Calculated properties

Task: estimate the DFT-r2SCAN result for YZr₂Pt₂AuSb₄ (space group #122).
Answer: formation enthalpy -0.9 eV per atom

Q: What does DFT-r2SCAN give for ScAl₃O₆ (space group #146)?
A: The formation enthalpy is -3.4 eV per atom.

Q: What does r2SCAN+rVV10 give for YBiZrO5 (space group R3m)?
A: The formation enthalpy is -3.0 eV per atom.

Q: What does DFT-r2SCAN give for CuCdZnAlTe₄ (space group #82)?
A: The formation enthalpy is -0.5 eV per atom.

Q: What does DFT-r2SCAN give for Ag₂InBSe₄ (space group #82)?
A: The formation enthalpy is -0.3 eV per atom.

Task: estimate the DFT-r2SCAN result for Ba₇Cl₂F₁₂ (space group #174).
Answer: formation enthalpy -4.0 eV per atom

Q: What does HSE06+D3 give for Ga2GeTe (space group I-42d)?
A: The formation enthalpy is -0.2 eV per atom.

Task: estimate the DFT-r2SCAN result for LaPtSb3 (space group Pbcm).
Answer: formation enthalpy -0.8 eV per atom

Task: estimate the r2SCAN+rVV10 result for PdP₂ (space group #15).
Answer: formation enthalpy -0.5 eV per atom

Task: estimate the r2SCAN+rVV10 result for Ba6CoSc2Ta3O18 (space group P-3m1).
Answer: formation enthalpy -3.3 eV per atom

Task: estimate the DFT-HSE06 result for TbY₃O₆ (space group #206).
Answer: formation enthalpy -3.7 eV per atom

Task: estimate the DFT-r2SCAN result for MgIn₃N₄ (space group #215).
Answer: formation enthalpy -0.1 eV per atom

Q: What does r2SCAN+rVV10 give for Pb₄MgSe₅ (space group #79)?
A: The formation enthalpy is -0.8 eV per atom.

Task: estimate the DFT-r2SCAN result for CrTiTaO₆ (space group #149).
Answer: formation enthalpy -3.0 eV per atom

Task: estimate the DFT-HSE06 result for TiGe7O16 (space group P-4).
Answer: formation enthalpy -1.9 eV per atom

Q: What does DFT-r2SCAN give for Ti3InO (space group Cmcm)?
A: The formation enthalpy is -1.3 eV per atom.